compound; case; theory; remark; result
Al(CH3CH(CH2)CH3)2Cp adsorbed on Al-terminated θ-CuAl2(001); -; RPBE//rev-vdW-DF2; the same calculation in rev-vdW-DF2 missed its lab check; "formation energy (against Al(CH3CH(CH2)CH3)2Cp(g)) 0.50 eV; formation energy (against Al(s), CH4(g) and H2(g)) 13.35 eV"
Si4O5N2 on Si(001); "Si atom (bonded to 4 O at 1.59 to 1.77 Å; 1.8 Å from the defect's centre; 4.2 Å into the amorphous Si4O5N2 from the interface) at an N vacancy (charge +1; 3.0 Å into the amorphous Si4O5N2 from the interface) in a stack"; r2SCAN ΔSCF on HSE06 geometries; "atoms' shifts narrowly missed their lab check; one small model of the interface; atoms move off their sites; the frozen core made Si's shifts 12% too large in test molecules; includes this model's interface dipole"; core-level Si 2p binding-energy shift (relative to the mean line inside the Si without the defect) 5.17 eV
hcp-Ru(0001) with post-deposition-annealed F, 7.9 atoms/nm² placed at random; mean over 2 configurations, 101 Å² surface unit cell; DFT (r2SCAN); -; mean Ru-F bond length between added atoms and the substrate 2.20 Å
amorphous HfO2 with 6.7 OH per nm²; "reaction O-H* + Hf(MeCp)2Me(OMe) → O-Hf(MeCp)2(OMe)* + CH4 (Hf(MeCp)2Me(OMe) = methoxo(methyl)bis(methylcyclopentadienyl)hafnium) at a full inhibitor layer of bis(dimethylamino)dimethylsilane (bound by SiMe2(NMe2)2 + H* → SiC4H12N* + C2H7N; 1.7 per nm²), less one molecule per cell,, 1.19 nm² cell"; HSE06-D3(BJ)//r2SCAN+rVV10; "not checked against measurements; a spectator ligand has slipped on or left its metal; one patch of a glass that a learned potential made"; "transition-state energy (relative to the separated reactants) 0.07 eV; activation barrier (from the adsorbed state) 1.73 eV; shift of the transition-state energy by the inhibitor (inhibited less uninhibited surface, each at its best site) 0.73 eV; reaction energy (from the separated reactants to the adsorbed products) -2.28 eV; reaction energy (from the separated reactants to the separated products) -2.03 eV"
InGaZnO4 (amorphous); "In atom (bonded to 5 O; 2.64 Å from the defect) at an O vacancy (charge 0; the missing O was bonded to 3 In and 1 Zn; nearest metals In at 1.7 Å, Zn at 1.7 Å, In at 2.3 Å, In at 2.6 Å and Ga at 3.6 Å)"; LAK on r2SCAN geometries; "such values missed their lab check, which had only other elements; a learned potential made the glass"; quadrupole coupling C_Q of ¹¹⁵In 280 MHz
gas-phase dissociative electron attachment e⁻ + Si(NMe2)(OMe) → Si(OMe) + NMe2⁻; -; B2GP-PLYP-D3(BJ)//ωB97X-D3(BJ); not checked against measurements; thermochemical threshold energy at 0 K 3.49 eV
H-covered 4H-SiC(0001); "reaction Al(CH3)3(g) + H* → Al(CH3)2* + CH4(g) (exchange with a surface group; the two bonds swap partners) at a surface Si atom, 0.98 nm² cell"; HSE06-D3(BJ)//r2SCAN+rVV10; not checked against measurements; "activation barrier (from the adsorbed state) 1.59 eV; transition-state energy (relative to the separated reactants) 1.06 eV; reverse barrier (from the adsorbed products) 1.72 eV; overall barrier (largest rise from any state to a later one, desorption included) 1.59 eV"
a-Al2O3-coated MoS2 monolayer; "O atom (bonded to 1 H at 0.96 Å and 2 Al at 1.82 to 1.88 Å; 0.5 Å from the defect's centre; 1.9 Å into the amorphous Al2O3 from the interface) at an O dangling bond (backed by two Al) with added H (charge 0; 1.7 Å into the amorphous Al2O3 from the interface) in a stack"; PBEsol ΔSCF on HSE06+D3(BJ) geometries; "atoms' shifts narrowly missed their lab check; one small model of the interface; includes a wider rearrangement of the stack"; "core-level O 1s binding-energy shift (relative to the same atom without the defect) -0.10 eV; initial-state part of the O 1s shift (relative to the same atom without the defect) -0.25 eV; final-state (screening) part of the O 1s shift (relative to the same atom without the defect) 0.15 eV"
m-HfO2 (space group P21/c) with substitutional Al at 6.25% and Si at 3.12% of cation sites plus charge-compensating vacancies at 1.56% of O sites; fully relaxed Hf29Al2SiO63 supercell, one special quasi-random structure; DFT (LDA); -; "mean static permittivity (at fixed strain) 17.0; lowest principal static permittivity (at fixed strain) 14.5; middle principal static permittivity (at fixed strain) 17.3; highest principal static permittivity (at fixed strain) 19.3"
aqueous half-reaction [Cu(C2H6O7P2)(H2O)3] + e⁻ ⇌ [Cu(C2H6O7P2)(H2O)]⁻ + 2 H2O; ligand, in any protonation state: 1-hydroxyethane-1,1-diphosphonate; LC-ωPBE-D3(BJ)/SMD//B3LYP-D4 with no outer waters and a literature proton hydration energy; "the same calculation in ωB97M-V/SMD missed its lab check; the method's mean absolute error on like measurements is 0.44 V"; standard reduction potential vs SHE 0.38 V
OH-covered Cu2O(100) (5.6 bridging OH per nm²), a model for native Cu oxide; reaction O-H* + WCl5 → O-WCl4* + HCl, 10 Pa gas pressure, 1.43 nm² cell; transition-state theory on r2SCAN+rVV10; "this method missed its lab check on sticking probabilities; a lower, reacted state exists; with estimated vibrations"; "log10 of the reverse rate constant in s⁻¹ (250 °C) 8.4; log10 of the reaction probability per collision (250 °C) 0.0"
non-crystalline SiCN hydrogenated to 21 at.% H (cell formula Si46N32C26H28); reaction Si-C + NH3 → Si-NH2 + H-C of one molecule with one Si-C bond, at one 1.91 Å bond picked as typical, with the attacked Si bonded to 2 N and 2 C, and the leaving C to 4 Si at angles of 98°, 118° and 137° to the bond, at the transition state; r2SCAN+rVV10; the glass is a bond-switching model; "imaginary wavenumber with the rest of the glass held still 579 cm-1; distance from the attacked Si to the leaving C 2.47 Å; distance from the attacked Si to the molecule's N 1.84 Å; distance from the molecule's N to the transferred H 1.45 Å; distance from the leaving C to the transferred H 1.16 Å"
aqueous reaction in which HF breaks the Ge-Ge bond of the Ge model cluster GeH(GeH3)2-GeH3; 3 extra explicit H2O, [etchant] = 1 M, direct route, no adduct; PBE0-D3(BJ)/SMD//B3LYP-D4; this method missed its lab check; "Gibbs energy of the reactant complex relative to the separated reactants (25 °C) 25.7 kJ/mol; Gibbs energy of the transition state relative to the separated reactants (Ge-F forms, Ge-Ge breaks and 4 H transfers, 25 °C) 169.9 kJ/mol; Gibbs energy of the product complex relative to the separated reactants (25 °C) 57.4 kJ/mol"
two-atom system of uncharged Cr and Kr in free space; lowest state found, E(AB) − E(A) − E(B); scalar-relativistic Hartree-Fock; not checked against measurements; "interaction energy (1.2 Å apart) 58.68 eV; interaction energy (1.3 Å apart) 40.78 eV; interaction energy (1.4 Å apart) 28.82 eV; interaction energy (1.5 Å apart) 20.32 eV; interaction energy (1.6 Å apart) 14.20 eV; interaction energy (1.8 Å apart) 6.961 eV"
non-crystalline SiCN hydrogenated to 39 at.% H (cell formula Si36N22C28H54); reaction Si-N + CH3OH → Si-OCH3 + H-N of one molecule with one Si-N bond, at one 1.77 Å bond chosen for its low-energy transition state, attacked Si coordinated by 2 N and 2 C, leaving N by 1 H and 2 Si at 116° and 118° to that bond; PBE0-D3(BJ) on r2SCAN+rVV10 geometries; "the glass is a bond-switching model; the attacked bond doesn't fully break"; "calculated gap of the cell at Γ (at the transition state) 5.55 eV; calculated gap of the cell at Γ (in the product) 5.51 eV"
gaseous PH(tBu)⁺; rearranged, cation of: (tert-butyl)hydridophosphorus; ωB97M-V//ωB97X-D3(BJ); -; ground-state spin multiplicity 1
an isolated pair of neutral Ru and In atoms; lowest electronic state found, relative to the separate atoms; scalar-relativistic MP2; "not checked against measurements; less sure, as one determinant describes the pair poorly"; "interaction energy (1.4 Å apart) 41.73 eV; interaction energy (1.5 Å apart) 26.66 eV; interaction energy (1.6 Å apart) 16.91 eV"
fluorine-passivated β-Ga2O3(010) with 11.6 fluorine atoms per nm²; ligand transfer F* + GaCl3 → Cl* + GaFCl2, which hands Cl to a top Ga atom (originally bonded to 3 F and 2 O), cell area 1.37 nm²; transition-state theory on r2SCAN+rVV10; "this method missed its lab check on barriers; a higher saddle may lie on the way; a lower path may exist; the products lie above the transition state; the surface is metastable, as it has a lower form"; "log10 of the rate constant of crossing the barrier in s⁻¹ (from the adsorbed state, 150 °C) 4.0; log10 of the rate constant of crossing the barrier in s⁻¹ (from the adsorbed state, 250 °C) 5.7; log10 of the rate constant of crossing the barrier in s⁻¹ (from the adsorbed state, 350 °C) 6.9"
Se_W substitutional impurity in unsupported Janus monolayer WSSe with 2H structure; -; dielectric-dependent range-separated hybrid r2SCAN; such values missed their lab check; "transition level above valence band (+1/0) 0.57 eV; transition level below conduction band (+1/0) 2.20 eV; transition level relative to the vacuum level (+1/0) -5.55 eV; transition level above valence band (0/-1) 1.72 eV; transition level below conduction band (0/-1) 1.04 eV; transition level relative to the vacuum level (0/-1) -4.39 eV"
dissociation of CH4O3S into H⁺ and CH3O3S⁻ in aqueous solution; ligand, in any protonation state: methanesulfonate; ωB97M-V/SMD//B3LYP-D4 with no outer waters and a literature proton hydration energy; "this method missed its lab check; the method's mean absolute error on like measurements is 3.0 log units"; "pKa at 25 °C -6.4; standard Gibbs energy of reaction at 25 °C -36.6 kJ/mol"
zinc blende aluminium arsenide; nickel at an interstitial site (Ni_i); DD-RSH-CAM; "a lower state may be missing; this method missed its lab check on levels"; "zero phonon line (electron capture at charge +2) 1.61 eV; relaxation energy (electron capture at charge +2) 0.24 eV; emission peak if radiative (electron capture at charge +2) 1.36 eV; emission width at 300 K (electron capture at charge +2) 0.29 eV"
tetragonal ZrO2 (P42/nmc) whose cation sites are 6.25% La and 3.12% Ti and whose O sites are 1.56% vacant for charge compensation; fully relaxed Zr29La2TiO63 supercell, one special quasi-random structure; DFT (r2SCAN); "the same calculation in r2SCAN+rVV10 missed its lab check; the tetragonal cell is distorted, and is tetragonal only on average"; "mean static permittivity (at fixed strain) 43.3; lowest principal static permittivity (at fixed strain) 22.8; middle principal static permittivity (at fixed strain) 49.6; highest principal static permittivity (at fixed strain) 57.5"
gaseous Mg(NH2)(OtBu); name: amido(tert-butoxo)magnesium; binary-encounter-Bethe (BEB) theory on Hartree-Fock orbitals with an ωB97M-V threshold; not checked against measurements; "total electron-impact ionization cross section at 70 eV 17.4 Å²; total electron-impact ionization cross section at 100 eV 17.0 Å²; total electron-impact ionization cross section at 200 eV 13.5 Å²; total electron-impact ionization cross section at 500 eV 7.97 Å²; total electron-impact ionization cross section at 1000 eV 4.83 Å²"
amorphous phase of Y2Si2O7; reaction Y-O + H2O → Y-OH + H-O of one molecule with one Y-O bond, typical-bond average, N = 3; rev-vdW-DF2 on r2SCAN+rVV10 geometries; "barely checked against measurements; a learned potential made the glass; probably about 0.2 eV too low, to judge by coupled cluster on molecules; the search is unsure in glasses with a metal; many such bonds gave no path; at some sites the attacked bond doesn't fully break; at some sites the H passes by way of another atom"; transition-state energy (relative to the free gas and the empty glass) 0.85 eV